First-principles data

gas-phase dissociation SiCl3(iPr-amd)⁻ → SiCl3 + iPr-amd⁻, iPr-amd: N,N'-diisopropylacetamidinato by ωB97M-V//ωB97X-D3(BJ) (remark: not checked against measurements) → dissociation energy D_0 2.82 eV
ML SiS (structure type: SnS), in a form that is relaxed from a start with the two planes slid opposite ways, and the metals close together between the chalcogens, on the polar form's lattice by DFT-LDA (remark: not checked against measurements; the gap closes away from the polar form, so it's sensitive to the k-mesh; the gap closes, so it's sensitive to the k-mesh) → ΔE vs. the polar structure -723.14 meV per 4-atom cell